Simulation summary

* half-Heusler TiNiGe [F-43m]: PET-OMat-S (machine-learned potential) E<sub>form</sub> -0.67 eV per atom